Calculated properties

Sn2In2Te5 [P3m1, trigonal], P3m1 ordering, 36% unlike pairs by rMS-RPBEl (remark: doubtful: it includes the strain energy of another functional's geometry) -> formation energy per atom -0.25 eV per atom
Li2CdSn [F-43m, cubic] by SevenNet-0 (machine-learned potential) -> formation energy per atom -0.34 eV per atom
FeSbP [Pmn21, orthorhombic] by rSCAN -> formation energy per atom -0.07 eV per atom
W2InC [P63/mmc, hexagonal] by GGA-PBEsol -> formation energy per atom 0.18 eV per atom
Zr3W3Ir2 [Pmm2] by r2SCAN+SOC (remark: doubtful: it includes the strain energy of another functional's geometry) -> formation energy per atom -0.25 eV per atom
Ag6SbNbS8 [P-4m2, tetragonal] by DFT-LDA (remark: doubtful: it includes the strain energy of another functional's geometry) -> formation energy per atom -0.16 eV per atom
Ca4MgZn3Ge4 [Imm2, orthorhombic] by HSE (remark: doubtful: it includes the strain energy of another functional's geometry) -> formation energy per atom -0.52 eV per atom
NbCd3 [Pm-3m] by HSE (remark: doubtful: it includes the strain energy of another functional's geometry) -> formation energy per atom 0.15 eV per atom
V6AlSn [P3] by r²SCAN -> formation energy per atom -0.15 eV per atom
Nb2SSeTe2 [P3m1, trigonal], P3m1 ordering, 27% unlike pairs by MACE-MPA-0 (machine-learned potential) (remark: doubtful: it includes the strain energy of another functional's geometry) -> formation energy per atom -0.68 eV per atom
In3Ga2NAs4 [Cm, monoclinic] by SCAN+rVV10 -> formation energy per atom -0.23 eV per atom
nickel(IV) oxide [P42/mnm, tetragonal] by rVV10 -> formation energy per atom -0.79 eV per atom
CaSe2 [Pna21] by r²SCAN -> formation energy per atom -1.45 eV per atom
AuSnBi [P-43m] by WC (remark: doubtful: it includes the strain energy of another functional's geometry) -> formation energy per atom -0.09 eV per atom
CaCuAuSn2 [P2/c, monoclinic] by GGA-PBEsol -> formation energy per atom -0.43 eV per atom
AlB3N3P [P-6m2, hexagonal] by r2SCAN+rVV10 -> formation energy per atom 1.41 eV per atom
Mn6FeGaO2 [Fm-3m] by r²SCAN (remark: doubtful) -> formation energy per atom -0.56 eV per atom
Ti2Fe2Co2AlGa [P-4m2] by DFT-LDA (remark: doubtful: it includes the strain energy of another functional's geometry) -> formation energy per atom -0.62 eV per atom
Sc4Pd5In [P4/mmm, tetragonal] by r2SCAN+SOC -> formation energy per atom -0.87 eV per atom
In2Al3PAs4 [Imm2, orthorhombic] by LAK (remark: doubtful: it includes the strain energy of another functional's geometry) -> formation energy per atom -0.52 eV per atom
Hg2Mg2S3Te [Cm] by vdW-DF3-opt1 (remark: doubtful: it includes the strain energy of another functional's geometry) -> formation energy per atom -0.73 eV per atom
Sn2Se3Te [P3m1, trigonal] by r2SCAN+rVV10 -> formation energy per atom -0.13 eV per atom
Y5ScZn6 [Immm, orthorhombic] by HSE (remark: doubtful: it includes the strain energy of another functional's geometry) -> formation energy per atom -0.39 eV per atom
PbCd4S5 [Imm2, orthorhombic] by DFT-LDA (remark: doubtful: it includes the strain energy of another functional's geometry) -> formation energy per atom -0.57 eV per atom
B6N3As2Sb [Cm, monoclinic] by SOGGA (remark: doubtful: it includes the strain energy of another functional's geometry) -> formation energy per atom 0.10 eV per atom
RbHg4P3 [R-3m] by MACE-MPA-0 (machine-learned potential) -> formation energy per atom 0.05 eV per atom
SrFe2O6 [P-31m, trigonal] by HSE (remark: not the ground state; doubtful: it includes the strain energy of another functional's geometry) -> formation energy per atom -1.41 eV per atom
Cu3InO6 [Cmmm] by BEEF-vdW (remark: doubtful) -> formation energy per atom -0.69 eV per atom
Cs2SnCl5Br [I4mm] by PET-MAD-S 1.6 (machine-learned potential) -> formation energy per atom -1.77 eV per atom
AuCuAs2O2Se2 [P-4m2, tetragonal] by MACE-MPA-0 (machine-learned potential) -> formation energy per atom -0.25 eV per atom
Ge2SnTiO6 [Fm-3m] by GGA-PBEsol -> formation energy per atom -1.56 eV per atom
Rb4NaLiB2P4 [Cm, monoclinic] by r²SCAN -> formation energy per atom -0.55 eV per atom